Simulation summary

According to r2SCAN, BaCoO2H (space group P4/mmm, no. 123) (remark: doubtful) has an elastic constant C11 of 142.1 GPa, an elastic constant C12 of 188.1 GPa, an elastic constant C13 of 85.70 GPa, an elastic constant C33 of 153.0 GPa and an elastic constant C44 of 89.35 GPa.

At the WC level, Mg6AgGa2 (space group P-62m, no. 189) shows a near-Fermi-level density of states (DOS, window half-width ≈ 0.2 eV) of 0.376 states/eV per atom.